Simulation summary

formula & space group & system & functional & remark & result \\
\hline
rhombohedral O6TiV3 & #160 & - & r²SCAN+rVV10 & doubtful: the cells may be in different spin or electronic states, so their differences needn't come from the stated change & D(E) averaged from about 0.4 eV below to about 0.4 eV above E_F 0.385 states/eV per atom \\
A15 Nb3Pt & #223 & Hf on the Pt site (HfPt), 1/8 substitution & DFT-PBEsol & - & D(E) averaged from about 0.4 eV below to about 0.4 eV above E_F 1.016 states/eV per atom \\
tetragonal Ni12Sb3Zn & #123 & Ag on the Ni site (AgNi) (site 3 of 5), with 8.33% silver & DFT-PBEsol & - & D(E) averaged from about 0.4 eV below to about 0.4 eV above E_F 0.783 states/eV per atom \\
rhombohedral AlBa2Mg3 & #166 & Sn on the Al site (SnAl), 1/4 substitution & SG4 & - & D(E) averaged from about 0.4 eV below to about 0.4 eV above E_F 0.777 states/eV per atom \\
tetragonal Pd3Ti & #139 & - & r²SCAN+SOC & - & D(E) averaged from about 0.4 eV below to about 0.4 eV above E_F 0.575 states/eV per atom \\
Cr2AgSe4 & I41/amd & Cd substituting for Ag, 1 in 4 & OFR2 & - & D(E) averaged from about 0.4 eV below to about 0.4 eV above E_F 0.354 states/eV per atom; spin polarization around the Fermi energy 56.38 %; total magnetic moment per cell 21.72 μB; highest spin magnetic moment among all atomic sites 2.950 μB \\
trigonal S2Se2SnTa & #164 & neutral vacancy on the Se sublattice (VSe), 24 atoms/cell & r²SCAN+D3(BJ) & - & D(E) averaged from about 0.4 eV below to about 0.4 eV above E_F 0.227 states/eV per atom \\
AlCNb2 MAX phase & - & Y on the Nb site (YNb), 1/16 substitution & mBEEF & - & D(E) averaged from about 0.4 eV below to about 0.4 eV above E_F 0.353 states/eV per atom \\